{"formula": "WSSe bilayer (SeWS/SWSe from the bottom) at the half-way registry between AbA BcB and AbA CaC", "case": "biaxially strained by -4%, stacking written from the bottom layer up, anion sites capitalized", "xc": "optB86b-vdW", "remark": "not checked against measurements; sensitive to the choice of valence shells", "ΔE_tot w.r.t. AbA BcB stacking [meV per unit cell]": 13.58, "spacing of the atomic planes bounding the van der Waals gap [Å]": 3.194}